- Cu2GeO6Sn (Pmm2, orthorhombic): PBEsol+SOC (remark: not the ground state) density of states within about 0.2 eV of the Fermi level 0.298 states/eV per atom, largest spin moment on one atom 0.504 μB, largest orbital moment on one atom, in size 0.046 μB
- As2Cu2MgSr (P-3m1, trigonal): GGA-PBEsol shear modulus (Hill average) 36.49 GPa, Young's modulus (Hill average) 93.45 GPa, elastic constant C11 169.7 GPa, elastic constant C12 56.21 GPa, elastic constant C13 39.20 GPa, elastic constant C33 79.71 GPa
- CdSTe4Zn4 (Imm2, orthorhombic): HSE lattice constant a 4.315 Å, lattice constant b 21.41 Å, lattice constant c 6.097 Å, density 5.402 g/cm³, mean distance to the nearest neighbour 2.557 Å, mean distance from Zn to its 4 nearest neighbours 2.621 Å
- AuInSn (R-3m, rhombohedral): MACE-MPA-0 (machine-learned potential) shear modulus (Hill average) 16.70 GPa, Young's modulus (Hill average) 45.83 GPa, elastic constant C11 81.49 GPa, elastic constant C12 48.40 GPa, elastic constant C13 49.94 GPa, elastic constant C33 77.53 GPa
- Hg2S3Se3Zn4 (P3m1, trigonal): PET-OMAD-S (machine-learned potential) elastic constant C44 20.29 GPa, Poisson's ratio (Hill average) 0.335, longitudinal speed of sound in a polycrystal 3.934 km/s, transverse speed of sound in a polycrystal 1.959 km/s, elastic Debye temperature 231.1 K
- Cu2MgO4 (I41/amd): GGA-PBEsol lowest optical phonon at the zone centre (negative if imaginary) 71.71 cm⁻¹, mean lattice thermal conductivity at 300 K 20.88 W/(m K), lattice thermal conductivity across the c axis at 300 K 29.34 W/(m K), lattice thermal conductivity along the c axis at 300 K 3.961 W/(m K), mean lattice thermal conductivity at 300 K with a single isotope of each element 21.17 W/(m K)
- N8Si5Sn (Pm, monoclinic): mBEEF formation energy -0.9 eV/atom
- Hf2S3Se3Ti (P3m1, trigonal): r2SCAN+D3(BJ) lowest optical phonon at the zone centre (negative if imaginary) 19.04 cm⁻¹